Simulation summary

At the r2SCAN+rVV10 level, a freestanding Hf<sub>0.5</sub>Zr<sub>0.5</sub>O<sub>2</sub> membrane with (100) faces and 6 cation layers, derived from the centrosymmetric Pbcn polymorph (indexed on a 4.9 × 5.7 × 5.2 Å cell, Hf and Zr in alternate planes, with 1 HF taken up on each face per 30 Å² cell) (remark: not checked against measurements; the bare film is only metastable; sensitive to the arrangement of H) shows an IP − IP_bare (each from the bulk valence band edge and averaged over both faces) of 0.32 eV.